Calculated properties

HSE03 run on Nb₄C₂SeSTe₂ (Cm) (remark: doubtful: it includes the strain energy of another functional's geometry) finished: mixing energy relative to Nb₂CSTe and Nb₂CSeTe in the P3m1 structure = 0.108 meV atom⁻¹
LDA (VWN) run on Sc₂ZnSb (Amm2), fixed Y₂ZnSb cell finished: near-Fermi-level density of states (DOS, window half-width ≈ 0.2 eV) = 0.951 states/eV per atom, mean Fermi speed = 2.634 10⁵ m/s
PBEsol run on La₂CuAl₃ (P3m1) finished: volume per atom = 22.9 Å^3/atom
PBEsol run on Zr₂TiNb₆ (Fmmm), 3 GPa finished: lowest optical phonon frequency at Γ (imaginary shown as negative) = 98.29 cm-1